At the r2SCAN level, Ta$_4$Re$_3$Pd (P4/mmm, #123) shows a calculated E$_g$ of 0.00 eV. According to r2SCAN, LaScPd (Amm2) has a calculated E$_g$ of 0.00 eV. According to r2SCAN+U, La16AgNi7O32 (P-1) has a calculated E$_g$ of 1.10 eV. According to DD-r2SCANH with spin-orbit coupling, Tl$_3$Ga$_9$O$_2$S$_{13}$ (P$\bar{6}$, #174) has a calculated E$_g$ of 3.32 eV.